First-principles data

1. R3c-LiTaO3, 180° wall on (10-10), the X wall: r2SCAN+rVV10 (remark: not checked against measurements; the cell's two walls differ) field that removes the barrier for the whole wall to move at 0 K 2.9 MV/cm